{"compound": "tetragonal ordered Sn0.375Ge0.625", "space_group": "P-4m2, #115", "system": "neutral Ge vacancy defect (next to 4 Sn), supercell of 32 atoms", "method": "DFT (r2SCAN)", "mean outward displacement of first-shell atoms from the defect site [angstrom]": -0.366, "max. displacement of host atoms [angstrom]": 0.381}
{"compound": "trigonal Ru2Co5Ni3", "space_group": "P3m1, #156", "method": "vdW-DF2", "remark": "doubtful: it includes the strain energy of another functional's geometry", "ΔH_f [eV per atom]": 0.2}
{"compound": "rhombohedral Sc4RuZnGa2(10-10) surface", "space_group": "R-3m, #166", "system": "4.0 Å slab", "method": "DFT (r2SCAN)", "theoretical VBM–CBM gap [eV]": 0.0}
{"compound": "tetragonal ZrTaC2(100) surface", "space_group": "P4/nmm, #129", "system": "4.8 Å slab", "method": "DFT (r2SCAN)", "average nearest-neighbor distance ⟨d_NN⟩ [angstrom]": 2.192, "film thickness measured between the outermost atomic centers [angstrom]": 3.291, "minimum interatomic distance [angstrom]": 2.113}